r2SCAN+rVV10 predicts that aluminum monotelluride (AlTe) in P6₃/mmc, hexagonal has an avg. Bader vol. (Al) of 11.7 Å3 and an avg. Bader vol. (Te) of 47.7 Å3.

r²SCAN gives LuFeC₂ in Amm2, orthorhombic a reflectance at 450 nm of 36 %, a reflectance at 550 nm of 40 %, a reflectance at 633 nm of 43 % and a reflectance at 650 nm of 44 %.

r2SCAN+rVV10 gives C16H12NiO12 in P-1 a single-crystal elastic constant C44 of 22.9 GPa, a single-crystal elastic constant C55 of 49.7 GPa, a single-crystal elastic constant C66 of 19.0 GPa, a single-crystal elastic constant C14 of -9.1 GPa, a single-crystal elastic constant C15 of -31.1 GPa and a single-crystal elastic constant C16 of 14.6 GPa.

r²SCAN gives SrY₂Ge₂ in P4/mbm, tetragonal an orbital-resolved DOS at E_F for Y 4d (eV⁻¹ per Y atom) of 0.48, an orbital-resolved DOS at E_F for Sr 4d (eV⁻¹ per Sr atom) of 0.32, an orbital-resolved DOS at E_F for Ge 4s (eV⁻¹ per Ge atom) of 0.011 and an orbital-resolved DOS at E_F for Ge 4p (eV⁻¹ per Ge atom) of 0.13.

r²SCAN gives VWNiIr in Pmmm a reflectance at 450 nm of 62 %, a reflectance at 550 nm of 64 %, a reflectance at 633 nm of 63 % and a reflectance at 650 nm of 63 %.

r²SCAN gives LaPdAuSn in P-6m2 a single-crystal elastic constant C11 of 129 GPa, a single-crystal elastic constant C12 of 81.1 GPa, a single-crystal elastic constant C13 of 66.2 GPa, a single-crystal elastic constant C33 of 94.4 GPa and a single-crystal elastic constant C44 of 31.0 GPa.

r²SCAN predicts that LaAgC in C2/m has a single-crystal elastic constant C44 of 25.3 GPa, a single-crystal elastic constant C55 of 33.2 GPa, a single-crystal elastic constant C66 of 19.2 GPa, a single-crystal elastic constant C15 of -1.0 GPa, a single-crystal elastic constant C25 of 13.8 GPa and a single-crystal elastic constant C35 of 0.5 GPa.

r2SCAN+rVV10 predicts that C₁₀H₁₈N₂O₆Zn₂ in P2₁/c, monoclinic has an average electron effective mass of 1.20 m_0.

r²SCAN predicts that HfCo₄Al₃ in P4/mmm, tetragonal has a cell volume per atom of 12.6 Å³/atom.

r²SCAN predicts that MgPd₆Al₈ in R-3, rhombohedral has a L* value of 76, a colour parameter a* of -5, a colour coordinate b* of 10 and a CIE 1976 a,b chroma of 11.

r²SCAN gives YRuPd₂B in P4/mmm, tetragonal an orbital-resolved DOS at E_F for Y 4d (eV⁻¹ per Y atom) of 0.038, an orbital-resolved DOS at E_F for Ru 4d (eV⁻¹ per Ru atom) of 0.19, an orbital-resolved DOS at E_F for Pd 4d (eV⁻¹ per Pd atom) of 0.085 and an orbital-resolved DOS at E_F for B 2p (eV⁻¹ per B atom) of 0.087.

r2SCAN+U predicts that BaPu₂O₄ in Fd-3m, cubic has a magnetic moment on the plutonium atom of 4.43 μB and a magnetic moment on the oxygen atom of -0.04 μB.